tetragonal CSe2 (carbon diselenide) (I-42d, tetragonal) (temperature: 300) was studied in hybrid DFT (HSE06), where its lattice thermal cond. κ_latt ∥ c (T = 300 K, HSE06, Boltzmann eq.) equals 12.71 W/(m K) and its κL enhancement of the isotopically pure crystal over natural abundance at room temperature in HSE06 equals 5.4 %. Within DFT (r2SCAN), the (210) tetragonal NH4WO3 surface (P-4m2, tetragonal) is found to have a surface formation energy of 0.86 J m⁻². Within DFT (r2SCAN), the (010) orthorhombic Ge7Se surface (Cmcm, orthorhombic) is found to have a surface formation energy of 0.07 J m⁻². Within r2SCAN+rVV10, orthorhombic CoRhIrS4 (Imma, orthorhombic) is found to have a modulus of elasticity in shear of 54 GPa and a Young's modulus E of 140 GPa.